DFT results

crystal  symmetry  theory  result
BaSr2In6  P6/mmm  r²SCAN  permittivity at 633 nm (ε1) -5.4; permittivity at 633 nm (ε2) 14
Ti4SnC2Sb  P-6m2  r²SCAN  shear modulus 80.7 GPa; Young's modulus 204 GPa; Poisson ratio 0.27; density 6.35 g/cm³; hydrostatic bulk modulus 145 GPa; universal anisotropy index 0.25
ScAg7F12  R-3  r²SCAN  electrons per atom (filled shells, Ag 4d) 9.7; band centre from the Fermi level (filled shells, Ag 4d) -1.62 eV; electrons per atom (filled shells, Sc 3d) 1.0; band centre from the Fermi level (filled shells, Sc 3d) -4.62 eV; electrons per atom (filled shells, F 2p) 5.7; band centre from the Fermi level (filled shells, F 2p) -4.02 eV
Mn2Co  C2/m  r²SCAN  elastic constant (C11) 176 GPa; elastic constant (C12) 78.2 GPa; elastic constant (C13) 87.8 GPa; elastic constant (C22) 256 GPa; elastic constant (C23) 2.3 GPa; elastic constant (C33) 266 GPa